tetragonal Ti4NbVSi4 (titanium niobium vanadium silicide) in P4/m by revTPSS (remark: doubtful: it includes the strain energy of another functional's geometry) -> formation energy from the elements -0.83 eV per atom